| Compound | Space group | System | expt. | Functional | Remark | Result |
|---|---|---|---|---|---|---|
| TiTaC2 | R-3m | (11-20) surface, 9.4 Å film | - | PBE | - | work function 4.00 eV |
| stannite Cu2HgGeS4 | I-42m | - | a = 5.487, c = 10.543 Å (stannite, 300 K) | PBEsol | - | lattice constant a 5.466 Å; lattice constant c 10.45 Å |
| Ga₃InN₄ | Cm, monoclinic | (010) facet, 8.3 Å film | - | PBE | - | surface energy 1.39 J/m² |
| AgIn3 | P63/mmc | Mn substituting for Ag, 1 in 6 | - | PW91 | doubtful: it includes the strain energy of another functional's geometry | substitution energy 0.94 eV |
| Ca2PbF6 | P-3m1 | - | - | SevenNet-0 (machine-learned potential) | - | formation energy -3.37 eV per atom |
| MgY₂Se₄ | Fd3̄m, cubic | hafnium-on-yttrium substitution (Hf_Y), 25% Hf | - | PBEsol | doubtful | net spin moment of the cell 0.375 μB; largest spin moment on one atom 0.119 μB |
| TaVO5 | P21/m | (010) surface, 9.3 Å film | - | r²SCAN+rVV10 | - | electron affinity 5.17 eV |
| Mg3ZnO4 | P-43m | - | - | rigid-ion Morse (force field) | - | volume 12.0 Å³ per atom |
| In₂AlP₃ | Imm2, orthorhombic | (010) facet, 18.2 Å film | - | HSE06@PBE | - | theoretical smallest direct gap 2.236 eV |
| ZnSn3Te4 | Pm-3m | - | - | PET-MAD-S 1.6 (machine-learned potential) | - | formation energy -0.23 eV per atom |
| gold diantimonide (AuSb₂) | Pa3̄, cubic | (001) facet, 13.3 Å film | - | PBE | doubtful: it includes the strain energy of another functional's geometry | surface energy 0.32 J/m² |
| In₄Te₂SeS | P3m1, trigonal | neutral vacant tellurium site (Va_Te) (site 2 of 2), 32-atom cell | - | PBE+D3(BJ) | - | mean outward shift of the defect site's first shell of neighbours -0.338 Å; largest shift of a host atom 0.355 Å |
| Ti₂TaVSi₈ | C222, orthorhombic | - | - | SevenNet-l3i5 (machine-learned potential) | - | volume 13.9 Å³ per atom |
| CdGa₄As₄S | R3m, rhombohedral | (112̄0) facet, 4.0 Å film | - | PBEsol | - | surface energy 0.51 J/m² |
| Ga₄AlP₄As | Cm, monoclinic | neutral antisite arsenic on the phosphorus sublattice (As_P) (site 1 of 4), 30-atom cell, from the pure elements | - | r²SCAN+D3(BJ) | doubtful: it includes the strain energy of another functional's geometry | formation energy 0.19 eV |
| ZrSi2-type hafnium digermanide | - | neutral vacant hafnium site (Va_Hf), 30-atom cell, Hf-rich | - | PET-OMat-S (machine-learned potential) | - | formation energy 2.51 eV |